{"compound": "SrCuSi3", "space_group": "I4mm", "system": "Ge substituting for Si (5-fold site), 1 in 27", "method": "HSE", "substitution energy E_sub [eV]": 0.0}
{"compound": "ZrTi3S4Se4", "space_group": "Cm", "method": "rVV10", "N(E) within ~0.4 eV of E_F [states/eV per atom]": 0.339, "highest Γ-point phonon frequency of the simulation cell [cm^-1]": 333.5}